DFT results

| Formula | Case | Method | Remark | Result |
|---|---|---|---|---|
| diamond(111), with one H on each top C atom | reaction C-H* + MoO2Cl2 → C-MoO2Cl* + HCl (ligand exchange on a hydrogen-ended surface), 0.88 nm² cell | rev-vdW-DF2//r2SCAN+rVV10 | not checked against measurements | activation barrier relative to the adsorbed state 3.52 eV; E$_{TS}$ − E(separated reactants) 3.19 eV; activation energy of the reverse reaction starting from the adsorbed products 1.77 eV; effective energy barrier including the desorption step (largest climb from any state to any later state) 3.52 eV |
| hydroxylated α-cristobalite SiO$_{2}$(101) with 4.9 single silanols per nm² | reaction O-SiMe3* + OH → O-SiMe2(CH2)* + H2O (hydrogen abstraction by a radical; following O-H* + SiMe3(NMe2) → O-SiMe3* + HNMe2; the grafted Si is bonded to one O of the surface), 1.63 nm² cell | r2SCAN+rVV10 | not checked against measurements; no saddle was found | activation barrier from the start of the path 0.00 eV; effective energy barrier including the desorption step (largest climb from any state to any later state) 0.12 eV |
| silicon (100) surface in the 2×1 reconstruction with one fluorine atom at each end of every dimer | etch step (*Si)2(*SiF)SiF + HF(g) → (*Si)(*SiF)SiF2 + *SiH (HF breaking the Si-Si back bond; biaxially strained by -2%), 1.14 nm² cell | RPBE//r2SCAN+rVV10 | r2SCAN+rVV10 missed its lab check on barriers | activation barrier relative to the adsorbed reactants 1.53 eV; energy of the transition state with respect to the infinitely separated reactants 1.57 eV; reverse barrier height 1.76 eV; overall barrier height (largest energy of any state relative to any preceding state) 1.57 eV |
| amorphous Si3N4 with 4.3 NH2 and 4.3 NH per nm² | reaction N-H* + MoO2(acac)2 → N-MoO2(acac)* + Hacac (MoO2(acac)2 = bis(acetylacetonato)dioxomolybdenum) at a full inhibitor layer of acetylacetone (enol) (bound by Hacac + NH2* → C5H7O2* + NH3; 3.4 per nm²), 1.16 nm² cell | optB88-vdW//r2SCAN+rVV10 | not checked against measurements; crowded by its periodic images; from a constrained structure, not a true saddle; its edge-sharing tetrahedra may be unusually reactive; one patch of a glass that a learned potential made; the slab has a lower form | activation energy from the adsorbed state 4.76 eV |
| amorphous Al$_{2}$O$_{3}$ with 7.2×10¹⁴ OH/cm² | reaction O-H* + SiH3Cl → O-SiH3* + HCl, 1.11 nm² cell | HSE06-D3(BJ)//r2SCAN+rVV10 | r2SCAN+rVV10 missed its lab check on barriers; a higher saddle may lie on the way; includes a surface proton's move; one patch of a glass that a learned potential made; other bonds change too; the saddle may be that of another motion; the slab has a lower form | activation energy from the adsorbed state 0.71 eV |
| NH$_{2}$/H-terminated AlN(10-10), with one NH$_{2}$ per surface Al and one H per surface N | reaction N-AlMe2* + H → N-AlMe* + CH4 (ligand's removal by a hydrogen atom; following N-H* + AlMe3 → N-AlMe2* + CH4; the grafted Al is bonded to one N and one NH2 of the surface), 0.93 nm² cell | ωB97M-V//r2SCAN+rVV10 | not checked against measurements | activation barrier relative to the adsorbed state 1.01 eV; E$_{TS}$ − E(separated reactants) 0.97 eV; activation energy of the reverse reaction starting from the adsorbed products 2.10 eV |
| bare TiN(100) surface | reaction AlMe2(OiPr) → AlMe2* + OiPr* (AlMe2(OiPr) = isopropoxodimethylaluminium), 1.16 nm² cell | r2SCAN+rVV10 | this method missed its lab check on barriers | activation energy from the adsorbed state 2.17 eV; energy of the transition state with respect to the separated reactants -0.72 eV |
| clean monoclinic HfO$_{2}$(-111) surface | etch step *Hf + *OH + HBr(g) → *Hf-Br + H2O(g) (HBr turning OH into H2O; once the site has reacted with 1 HBr), 1.31 nm² cell | rev-vdW-DF2//r2SCAN+rVV10 | not checked against measurements | activation barrier relative to the adsorbed state 0.13 eV; E$_{TS}$ − E$_{separated}$ reactants -0.29 eV; E$_{a}$,rev (from the adsorbed products) 0.43 eV |
| clean Ge(001)-(2×1) under +1.5% biaxial strain | reaction SiH2Cl2(g) → SiHCl2* + H* (dissociative adsorption) at the two atoms of one dimer (bare Ge and bare Ge), 2.64 nm² cell | rev-vdW-DF2//r2SCAN+rVV10 | r2SCAN+rVV10 missed its lab check on barriers | activation barrier relative to the adsorbed state 0.51 eV; E$_{TS}$ − E(separated reactants) 0.17 eV; activation energy of the reverse reaction 1.49 eV; energetic span δE, max(E$_{j}$ − E$_{i}$) with state j after state i 0.51 eV |
| FSG dielectric (SiOF) with [F] = 7 at.% (Si$_{36}$F$_{8}$O$_{68}$) | reaction Si-F + HBr → Si-Br + HF of one molecule with one Si-F bond, at the bond with the lowest transition state found | r2SCAN on r2SCAN+rVV10 geometries | barely checked against measurements; the glass is a bond-switching model; probably about 0.2 eV too low, to judge by coupled cluster on molecules | activation energy relative to the molecule's lowest-energy state next to the bond 1.85 eV |
| H-terminated Si(001)-(2×1) with one subsurface Ge atom directly below the reaction site | reaction SiH4(g) + H* → SiH3* + H2(g) (exchange with a surface group; the molecule's Si atom gives one of its own H atoms to the leaving group, and takes the surface's) at a surface Si atom, 2.36 nm² cell | ωB97M-V//r2SCAN+rVV10 with a CCSD(T) cluster correction | not checked against measurements; a lower path may exist | activation barrier relative to the adsorbed state 2.63 eV; E$_{TS}$ − E(separated reactants) 2.36 eV; activation energy of the reverse reaction starting from the adsorbed products 2.54 eV; effective energy barrier including the desorption step (largest climb from any state to any later state) 2.63 eV |
| pristine Ru(0001) | reaction C5H7O2* + H2O → Hacac + OH* at a full inhibitor layer of acetylacetone (enol) (bound by Hacac → C5H7O2* + ½ H2; 2.5 per nm²), 1.57 nm² cell | r2SCAN+rVV10 | this method missed its lab check on layers' densities and losses; a higher saddle may lie on the way | activation energy from the adsorbed state 0.85 eV; energy of the transition state with respect to the separated reactants 0.20 eV |